Simulation summary

Task: estimate the HSE12s result for NbMn4In (No. 216).
Answer: magnetic moment 2.34 μB/atom

Q: What does r2SCAN+rVV10 give for ScSbNi2O6 (No. 146) (remark: not the ground state)?
A: The magnetic moment is 0.40 μB/atom.

Task: estimate the DFT (PBEsol) result for YNiSb (No. 194) (using the YNiAs cell parameters).
Answer: magnetic moment 0.00 μB/atom

Task: estimate the DFT (r2SCAN) result for ScMnAsO (No. 129) ((001) in-plane biaxial strain of +1%).
Answer: magnetic moment 0.96 μB/atom